TaNbW6 in No. 123 by PBEsol -> mean atomic volume 16 Å^3/atom